With r2SCAN+SOC, we obtain for a neutral interstitial helium atom (He_i) in tetragonal MgY2Rh intermetallic (space group P4/mmm) (32-atom cell, from the pure elements) (remark: doubtful: it includes the strain energy of another functional's geometry) a formation energy of 1.83 eV.

With HSE06, we obtain for L21-TiNi2Al a V/N of 12.5 A^3/atom.

With WC, we obtain for the (101) surface of alpha-cristobalite silica (12.3 Å film) (remark: doubtful: it includes the strain energy of another functional's geometry) a specific surface energy of 0.69 J m⁻². Experiment gives SiO2 (phase not stated) a mean surface energy of 0.287 J/m² (surface free energy in vacuo).

With r2SCAN+rVV10, we obtain for HfTaSe (space group P4/nmm) (remark: doubtful: it includes the strain energy of another functional's geometry) a ΔEf of -0.87 eV atom⁻¹.

Calculations on tetragonal niobium chromium nitride Nb4CrN5 (space group I4/m) with PBEsol+DMFT yield a largest long-lived d-shell local moment in the paramagnetic state of 2.635 μ_B and a maximum equal-time d-shell moment of 2.907 μ_B.

Calculations on a scandium substitutional on hafnium (Sc_Hf) (site 4 of 4) in monoclinic hafnium titanium carbide Hf7TiC8 (space group C2/m) (1 in 14) with HSE06 yield a substitution energy of 1.29 eV.

With HSE06, we obtain for tetragonal barium gallium aluminum silicide Ba2GaAl4Si3 (space group P-4m2) (remark: doubtful) a density of states within about 0.4 eV of the Fermi energy of 0.269 states/eV per atom.

With GAM, we obtain for the (10-10) surface of rhombohedral Ru3PtGa4 intermetallic (space group R-3m) (6.1 Å film) a density of states within about 0.2 eV of the Fermi energy of 0.865 states/eV per atom.

With HSE06, we obtain for Sc substituting for Mn in MnRu2Sb (space group Fm-3m) (1 in 8) a density of states within about 0.4 eV of the Fermi energy of 0.305 states/eV per atom, a near-EF spin polarization of 63.81 %, a total spin moment ms of the cell of 29.45 μ_B and a maximum local spin moment of 4.143 μ_B.

Calculations on a 2D sheet of rhombohedral strontium dithionate (space group R3) (4 layers) with N12-SX yield an E_vac − E_VBM of 9.08 eV.

Calculations on the (110) surface of tetragonal Zr3Au intermetallic (space group P4/mmm) (6.8 Å film) with HISS+SOC yield a density of states within about 0.2 eV of the Fermi energy of 0.835 states/eV per atom.

With PBEsol, we obtain for a silicon substitutional on palladium (Si_Pd) in A15 V3Pd (25% Si) a density of states within about 0.4 eV of the Fermi energy of 0.994 states/eV per atom.

With r2SCAN, we obtain for monoclinic iron cobalt boride Fe11CoB4 (space group Pm) a ΔEf of -0.15 eV atom⁻¹.

With r2SCAN, we obtain for tetragonal Ag7Cu intermetallic (space group P4/mmm) a density of states within about 0.4 eV of the Fermi energy of 0.264 states/eV per atom.

Calculations on Ca3La6B2CSn3 (space group C2/m) with PET-OMAD-S (machine-learned potential) yield a ΔEf of -0.36 eV atom⁻¹.

Calculations on YNb2O6 (space group C2/m) with HSE06 (remark: doubtful: it includes the strain energy of another functional's geometry) yield a ΔEf of -2.97 eV atom⁻¹.